First-principles data

## Ru4FeAl5 (P4/mmm), (110) facet, 8.4 Å thick
GGA-PBEsol results
N(E) within ~0.2 eV of E_F: 0.806 states/eV per atom
spin polarization near E_F: -10.25 %
largest on-site spin moment: 2.325 μ_B

## Ag3Cu2Al2 (R3m), (11-20) facet, 5.6 Å thick
r²SCAN+SOC results
remark: doubtful
N(E) within ~0.2 eV of E_F: 0.285 states/eV per atom

## SrIn5 (P6/mmm), (11-20) facet, 10.3 Å thick
TM results
remark: doubtful
N(E) within ~0.2 eV of E_F: 0.502 states/eV per atom

## Hf5PtZn4 (P4/mmm), (101) facet, 6.5 Å thick
HSE06 results
N(E) within ~0.2 eV of E_F: 0.505 states/eV per atom